DFT results

At the DFT (PBEsol) level, a thin film exposing the (11-20) face of Rb4BeP2 (about 9 Å thick (on the ordered crystal's own axes), with Sn for the outermost Be) shows an ionization energy of 2.69 eV.